First-principles data

| compound | space group | theory | energy of mixing from Sn2SO3 and Sn2SeO3 in the R-3m structure [meV/atom] |
|---|---|---|---|
| Sn4SeSO6 | R3m | r²SCAN+D3(BJ) | 1.261 |